Computed values

compound, space group, case, theory, remark, workfunction [eV], measured
Au3 Bi1 Sn2 (010), "P2₁/m, monoclinic", 8.4 Å thick, LDA, -, 4.40, -
Cu1 Hf1 Pd1 Si2 (100), "I4̄m2, tetragonal", 3.8 Å thick, LDA, -, 4.35, -
MnIrCoAl, F-43m, "(110) surface, 10.3 Å film", PBEsol, -, 4.83, -
VW2Si6, C222, "(001) surface, 6.4 Å film", r2SCAN, -, 4.30, -
Mo1 Nb2 W8 (001), "C2/m, monoclinic", 13.7 Å thick, r2SCAN, -, 3.89, -
Ba7 Ca1 Sr4 (101̄0), "P3̄m1, trigonal", 5.8 Å thick, LDA, -, 0.94, -
delta-Cr (001), -, 12.9 Å thick, HSE06, -, 5.01, "Cr (bcc, Im-3m): work function = 4.6 eV"
Ag1 Pd2 Sc2 (100), "P4/mbm, tetragonal", 11.0 Å thick, r2SCAN, -, 3.60, -
Ir1 Mg1 Pt1 Ti1 (100), "I4̄m2, tetragonal", 8.3 Å thick, HSE06, -, 4.49, -
La1 Pd4 Sn6 (001), "I4̄2m, tetragonal", 5.0 Å thick, HSE06, -, 4.31, -
C1 N1 Sc4 (010), "C2/m, monoclinic", 9.7 Å thick, r²SCAN+D3(BJ), -, 3.11, -
Fe3 Sn1 (111), "Pm3̄m, cubic", 8.6 Å thick, PBEsol, -, 4.55, -
Nb7 Rh6 (101̄1), "R3̄m, rhombohedral", 13.3 Å thick, PBEsol, -, 4.31, -
Mo1 Nb1 Si1 (001), "Pnma, orthorhombic", 8.0 Å thick, HSE12s, -, 4.55, -
Sn7 Y3 (100), "Cmmm, orthorhombic", 6.5 Å thick, r2SCAN, -, 3.92, -
Ru2Co, P-3m1, "(0001) surface, 12.6 Å film", MS-B86bl, doubtful, 5.12, -
Al5 Mo1 Ru6 (001), "Immm, orthorhombic", 19.0 Å thick, r2SCAN, -, 4.68, -
Ag2 In1 (010), "Pnma, orthorhombic", 8.4 Å thick, PBEsol, -, 4.28, -
SrLa2, P-3m1, "(10-10) surface, 6.6 Å film", r²SCAN+SOC, -, 2.71, -
Ag5 Ga4 (110), "I4/mmm, tetragonal", 14.0 Å thick, r2SCAN, "doubtful: the cells may differ in a second way, such as a distortion that only some of them made, so their differences needn't come from the stated change", 4.36, -
Pt1 Te2 Ti6 (101̄0), "P6̄2m, hexagonal", 12.5 Å thick, HSE06, -, 3.83, -
C2 Hf4 N3 Nb1 (010), "Cm, monoclinic", 9.0 Å thick, HSE06, -, 2.42, -
Au1 Cu1 La2 (110), "Pmn2₁, orthorhombic", 7.9 Å thick, HSE12, -, 2.89, -
Sc2ZrAl5, I4/mmm, "(100) surface, 8.2 Å film", HSE06, -, 3.84, -